Q: What does DFT-r2SCAN give for a neutral Ni-site vacancy (14-fold site) in YFe4Ni8 in C2/m, monoclinic (26-atom supercell)?
A: The near-Fermi-level density of states (DOS, window half-width ≈ 0.4 eV) is 0.751 states/eV per atom, the spin polarisation near the Fermi level is -56.62 %, the net spin magnetisation per cell is 32.33 Bohr magnetons and the largest local spin magnetic moment μ_spin is 2.944 Bohr magnetons.

Q: What does DFT-HSE06 give for a neutral Ga-site vacancy (next to 4 Sb) in InGa3N2Sb2 in R3m, rhombohedral (32-atom supercell, referenced to the pure elements) (remark: doubtful: it includes the strain energy of another functional's geometry)?
A: The E_form is -0.4 eV.

Task: estimate the MACE-MPA-0 (machine-learned potential) result for the (10-10) surface of CuSe2 in P63/mmc (9.8 Å film).
Answer: surface energy per unit area 0.1 J/m2

Task: estimate the DFT-HSE06 result for substitutional Ni on the Nb site in 1T-niobium(IV) selenide (1-in-9 replacement) (remark: doubtful: it includes the strain energy of another functional's geometry).
Answer: ΔE_sub 2.2 eV

Q: What does DFT-HSE06 give for substitutional Sb on the Fe site in L12 FePd3 in Pm-3m, cubic (dopant: Sb, 25%)?
A: The near-Fermi-level density of states (DOS, window half-width ≈ 0.4 eV) is 0.361 states/eV per atom, the spin polarisation near the Fermi level is -25.16 %, the net spin magnetisation per cell is 13.41 Bohr magnetons and the largest local spin magnetic moment μ_spin is 3.876 Bohr magnetons.

Task: estimate the DFT-r2SCAN result for a neutral O vacancy (site 1 of 3) in SrMoGeO5 in C2/c (32-atom cell).
Answer: average outward displacement of the defect's nearest neighbors -0.038 Å and maximum host-atom displacement 0.117 Å

Task: estimate the DFT-HSE06 result for the (010) face of ordered Ge0.75Si0.25 in Pmc21, orthorhombic (H-terminated 20.6 Å slab).
Answer: CBM depth below vacuum 3.4 eV

Task: estimate the DFT-r2SCAN result for a neutral Sn-site vacancy in HfZrSn in Pnma, orthorhombic (24-atom supercell).
Answer: near-Fermi-level density of states (DOS, window half-width ≈ 0.4 eV) 0.871 states/eV per atom